| Formula | Theory | Remark | Result |
|---|---|---|---|
| amorphous Sb34Se66 | r²SCAN+rVV10 | a learned potential made the glass | harmonic phonon specific heat at 500 K 0.263 J g⁻¹ K⁻¹; harmonic phonon specific heat at 600 K 0.264 J g⁻¹ K⁻¹ |
| (HfO2)0.706(SiO2)0.225(Al2O3)0.07 glass | r²SCAN with HSE06's shift | a learned potential made the glass | calculated optical band gap E_g from the Tauc plot 5.743 eV; n at 633 nm 1.921 |
| amorphous 51.7Al₂O₃-33.3SiO₂-15B₂O₃ (mol%) | r²SCAN+rVV10 | a learned potential made the glass | mass per unit volume 2.678 g/cm^3; elastic modulus (E) 100.467 GPa; mean cation coordination number 4.112; mean nearest-neighbour bond distance 1.709 Å; ΔE_form -3.007 eV atom⁻¹ |
| (SiO2)0.624(La2O3)0.176(HfO2)0.2 glass | r²SCAN+rVV10 | a learned potential made the glass; this method failed its lab check; its conductivities tend to be low | κ_AF at 300 K 0.587 W/mK; heat diffusivity at 300 K 0.294 mm²/s |
| Si68N12H20 glass (at.%, ρ = 2.412 g/cm³) | r²SCAN+rVV10 | a learned potential made the glass | system pressure 3.9 GPa |
| Si0.54Al0.46O0.867N0.602 glass | r²SCAN+rVV10 | a learned potential made the glass | high-frequency relative permittivity (ε_∞) 3.21; static dielectric constant (electronic + ionic) 7.67 |
| (Al2O3)0.294(HfO2)0.529(Ta2O5)0.176 glass | r²SCAN+rVV10 | a learned potential made the glass | average Al Born effective charge Z* 3.05 e; average Hf Born effective charge Z* 4.90 e; average O Born effective charge Z* -2.26 e; average Ta Born effective charge Z* 5.56 e |
| amorphous Si61Y39 oxynitride with 29% N | r²SCAN+rVV10 | a learned potential made the glass | harmonic phonon specific heat at 100 K 0.204 J g⁻¹ K⁻¹; harmonic phonon specific heat at 150 K 0.319 J g⁻¹ K⁻¹; harmonic phonon specific heat at 200 K 0.414 J g⁻¹ K⁻¹; harmonic phonon specific heat at 250 K 0.490 J g⁻¹ K⁻¹; harmonic phonon specific heat at 300 K 0.552 J g⁻¹ K⁻¹; harmonic phonon specific heat at 400 K 0.641 J g⁻¹ K⁻¹ |
| (Al2O3)0.575(MgO)0.425 glass | r²SCAN+rVV10 | a learned potential made the glass | average Al Born effective charge Z* 2.64 e; average Mg Born effective charge Z* 2.01 e; average O Born effective charge Z* -1.81 e |
| Si0.76Ca0.24O0.67N0.726 glass | r²SCAN+rVV10 | a learned potential made the glass | harmonic phonon specific heat at 500 K 0.923 J g⁻¹ K⁻¹; harmonic phonon specific heat at 600 K 0.981 J g⁻¹ K⁻¹ |
| amorphous Si67La19Ti14 oxide | r²SCAN+rVV10 | a learned potential made the glass; this method failed its lab check; its conductivities tend to be low | κ_AF at 300 K 0.703 W/mK; heat diffusivity at 300 K 0.375 mm²/s |
| amorphous Al56Si23Ca21 oxide | r²SCAN+rVV10 | a learned potential made the glass | Cahill-Pohl minimum thermal conductivity at 300 K 1.2 W/mK; high-temperature limit of the Cahill-Pohl minimum thermal conductivity 1.4 W/mK; compressional wave velocity 6.54 km s⁻¹; transverse sound velocity 3.63 km s⁻¹ |